Computed values

r2SCAN predicts that Ca substituting for Ta in rock-salt TaC in Fm-3m (1 in 27) has a unit-cell edge length a of 4.475 Å, an average nearest-neighbor distance at the 6-coordinate dopant site of 2.327 Å and a relative change in volume per atom of 0.844 %.
r2SCAN gives the (10-10) surface of Hf4CN3 in P-3m1 (5.5 Å film) a workfunction of 3.71 eV.
AM05 predicts that the neutral point defect H<sub>i</sub> in BaGa<sub>3</sub>Al<sub>4</sub> in P4/mmm (periodic cell with 32 atoms) has an electronic DOS in a window of about ±0.4 eV centered on the Fermi energy of 0.249 states/eV per atom.
SevenNet-l3i5 (machine-learned potential) predicts that La<sub>3</sub>Cu in P4/mmm (remark: doubtful: it relaxed to a cell whose proportions differ from the given one's by over 8%; without LO-TO splitting) has a highest optical phonon frequency at Γ of 89 cm⁻¹.